DFT results

r2SCAN with hybrid band edges predicts that amorphous P0.7Si0.3O2.35 on 4H-SiC (remark: a learned potential made the glass) has a hole barrier of 1.808 eV.
r2SCAN+rVV10 with HSE06 band edges predicts that an Os (0001) contact to ML GeSe (remark: the sheet didn't stay whole; this method failed a lab check: a barrier's change between two contacts, against spectra) has an electron barrier of 0.84 eV and a hole barrier of 1.03 eV.
r2SCAN+rVV10 with HSE06 band edges predicts that a ZnS (110) (F-43m)/CuGaSe2 (110) (I-42d) heterostructure has a valence offset (film less substrate) of -1.26 eV.
r2SCAN+rVV10 with HSE06 band edges predicts that FeRh (110) (Pm-3m) on a TiNiSn (110) (F-43m) substrate (remark: this method failed a lab check: a barrier's change between two metals on one substrate) has an electron barrier of -0.03 eV and a hole barrier of 0.63 eV.
r2SCAN+rVV10 predicts that a film of ZrW2 (110) (Fd-3m) on Ca2Ta2O7 (110) (Fd-3m) has a shortest distance across of 1.85 Å and an interface dipole of 0.28 eV.
r2SCAN+rVV10 gives a film of Cd (10-11) (P63/mmc) on CdS (110) (F-43m) (remark: this method failed a lab check: work of separation) a work of separation of 0.68 J/m².
HSE06 with spin–orbit coupling gives the Ge–Al0.3125In0.6875P heterointerface (substrate: Ge(110)) a hole barrier from the first layer into the second of 1.064 eV, a calculated first layer's gap of 0.716 eV and a calculated second layer's gap of 2.003 eV.
r2SCAN+rVV10 with dielectric-dependent hybrid r2SCAN band edges predicts that a CuGaSe2 (110) (I-42d)/AlAs (110) (F-43m) heterostructure has a valence offset (film less substrate) of 0.39 eV.
r2SCAN+rVV10 predicts that Pbam Ru5Si3(010) on Cmcm YGe(010) has a work of separation of 3.20 J/m², a shortest distance across of 2.53 Å and a contact potential of 1.98 eV.
r2SCAN+rVV10 predicts that Pm-3m BaZrO3(100) on I-4 InPS4(100) has a work of separation of 0.24 J/m², a shortest distance across of 2.97 Å and an interface dipole of -0.77 eV.
r2SCAN with HSE06 band edges predicts that the HfSn/Si (111) interface (remark: this method failed its lab check) has an electron barrier of 0.40 eV and a hole barrier of 0.72 eV.
r2SCAN+rVV10 gives a film of Co2Si (001) (Pnma) on KDyS2 (10-14) (R-3m) a shortest distance across of 2.27 Å and an interface dipole of 1.53 eV.
r2SCAN+rVV10 predicts that I-42d AgGaTe2(110) on Fm-3m PbSe(110) has a work of separation of 0.73 J/m², a shortest distance across of 2.42 Å and an interface dipole of 0.56 eV.
r2SCAN+rVV10 predicts that Ta (110) on a tetragonal zirconia-type HfO2 (001) substrate has a spacing of 1.46 Å.
DFT (r2SCAN) gives Mg substituting for Ga at the Pd(001)/GaAs(001) interface (0.78×10¹⁴ per cm²) (remark: the Fermi level reaches a band edge; an idealized interface; this method failed its lab check on Si and Ge) a shift of the electron barrier (doped less clean) of 0.21 eV.
DFT (r2SCAN) gives Ni2Ge on Cd2SeTe(110) an interface energy of 1.14 J/m².